Calculated properties

clean Ag(111), ordered monolayer of the phosphonic acid C6H7O3P (R-PO(OH)2 → RPO3H* + ½ H2, R = phenyl)
functional: r2SCAN+rVV10 on rev-vdW-DF2 geometries
remark: this kind of calculation missed its lab check
grafting density giving the lowest per-molecule energy (of 3.47, 3.97 and 4.63): 4.63 molecules/nm²

a-In–Ga–Zn–O with cation ratio In:Ga:Zn = 2:3:1, O atom (bonded to 2 In and 2 Zn at 2.00 to 2.21 Å), undefected host, quenched structure no. 5
functional: HSE06 on r2SCAN geometries
remark: such values missed their lab check; a learned potential made the glass
¹⁷O quadrupolar coupling constant C_Q: 2.16 MHz

non-crystalline In-Ga oxide of metal composition In:Ga = 1:1, In atom (bonded to 4 O and 1 H; to 5 O without the defect; 1.84 Å from the defect) at an O vacancy holding one H (charge +1; as H on metal; the missing O was bonded to 1 In and 2 Ga; nearest metals Ga at 1.6 Å, In at 2.1 Å, Ga at 2.1 Å, In at 3.5 Å and Ga at 3.7 Å)
functional: r²SCAN
remark: not checked against measurements; a learned potential made the glass; without the cell's charged background, about 0.2 eV higher per unit of positive charge; with the core hole its sign may differ
initial-state In 1s core-level binding energy shift relative to the In average in the defect-free film: 0.15 eV
In 1s BE shift (initial state only, same atom, defective minus pristine): 0.56 eV

α-Al2O3 with a hydroxylated (1-102) facet carrying terminal OH at 4.1 nm⁻² and bridged OH at 4.1 nm⁻², C atom (bonded to 3 H and C; 1.6 Å above the adsorbate-free surface's top heavy atom) of intact adsorbed acetylacetone (enol), adsorbed at a surface density of 0.82 × 10¹⁴ per cm²
functional: r2SCAN+rVV10
remark: at best metastable, as a reacted form is lower
bonded C–H distance: 1.09 Å
C–C bond length: 1.49 Å